Computed values

## Hf6C in P-31m
r2SCAN results
formation energy per atom: -0.3 eV/atom